Computed values

Calculations on MgZnTi₂O₆ (No. 146) with vdW-DF3-opt1 yield a ΔH_mix relative to ZnTiO₃ (R-3) and MgTiO₃ (R-3) of -2.383 meV/atom.